* Mg2CdY3Au2Ag (Amm2): WC mean density of states in a window of roughly ±0.4 eV centred on E_F 0.734 states/eV per atom
* NbW3CN3 (P-6m2, #187), substitutional Mo on the W site (Mo(W)), 1 in 9: HSE06 mean density of states in a window of roughly ±0.4 eV centred on E_F 0.281 states/eV per atom
* TiW2 (I4/mmm, #139), neutral interstitial O atom (O(i)), 27-atom cell: PBEsol+U mean density of states in a window of roughly ±0.4 eV centred on E_F 0.770 states/eV per atom
* Mo6PtAg (Pm-3), Au substituting for Pt, 1 in 4: BEEF-vdW mean density of states in a window of roughly ±0.4 eV centred on E_F 0.939 states/eV per atom
* Y2AuZn (Fm-3m, #225), neutral Au-on-Zn antisite (Au(Zn)), 32-atom cell: PBEsol mean density of states in a window of roughly ±0.4 eV centred on E_F 0.759 states/eV per atom
* In7N3P3As (Cm, #8): PBEsol (remark: doubtful: it relaxed to a cell whose proportions differ from the given one's by over 8%) mean density of states in a window of roughly ±0.4 eV centred on E_F 0.049 states/eV per atom
* Ag6ZnGa (P4/mmm, #123), substitutional Cd on the Ga site (Cd(Ga)), 1 in 4: PBEsol mean density of states in a window of roughly ±0.4 eV centred on E_F 0.293 states/eV per atom
* TaWS2Se2, substitutional As on the Se site (As(Se)) (next to 1 Ta and 2 W) in a sheet, 1 in 12: PBEsol mean density of states in a window of roughly ±0.4 eV centred on E_F 0.474 states/eV per atom
* Nb5MoC3N3 (P3m1): HSE06 mean density of states in a window of roughly ±0.4 eV centred on E_F 0.297 states/eV per atom
* Ta3W2N5 (Amm2), neutral W vacancy (site 2 of 2), 50-atom cell: r2SCAN mean density of states in a window of roughly ±0.4 eV centred on E_F 0.229 states/eV per atom
* MgIr2In (P4/mmm, #123), neutral In vacancy defect (Vac(In)), 32-atom cell: r2SCAN mean density of states in a window of roughly ±0.4 eV centred on E_F 0.497 states/eV per atom
* BaAg3Te3 (R-3, #148): HISS mean density of states in a window of roughly ±0.4 eV centred on E_F 0.506 states/eV per atom
* Fe7InN2 (Fm-3m, #225), substitutional Si on the In site (Si(In)), 1 in 4: PBEsol mean density of states in a window of roughly ±0.4 eV centred on E_F 1.098 states/eV per atom, spin polarization P close to the Fermi level -22.97 %, largest on-site spin moment 3.027 Bohr magnetons
* MgLa2Ni3Sb4 (P-4m2), neutral Sb interstitial, 30-atom cell: r2SCAN+rVV10 mean density of states in a window of roughly ±0.4 eV centred on E_F 0.415 states/eV per atom
* CaRu2P2 (I4/mmm), Mg substituting for Ca, 1 in 5: PBEsol mean density of states in a window of roughly ±0.4 eV centred on E_F 0.326 states/eV per atom
* Co4Ag5Cu3 (P3m1, #156), substitutional Fe on the Co site (Fe(Co)) (next to 9 Co and 3 Cu), 8.33% Fe: PBEsol mean density of states in a window of roughly ±0.4 eV centred on E_F 0.695 states/eV per atom, spin polarization P close to the Fermi level -54.16 %, total magnetization of the cell 21.62 Bohr magnetons, largest on-site spin moment 2.777 Bohr magnetons